Calculated properties

- am-SiO2 with a surface OH concentration of 4.1 per nm², C atom (in a molecule with no bond to the surface; bonded to 3 H and Si; one of 3 alike) of intact adsorbed SiMe3(OEt), coverage 0.69 per nm²: r²SCAN+rVV10 (remark: one small patch, and a learned potential made the glass; the surface is metastable, as it has a lower form) bond length d(C-H) 1.09 Å, bond length d(C-Si) 1.86 Å, height above the topmost non-hydrogen atom of the adsorbate-free surface 1.6 Å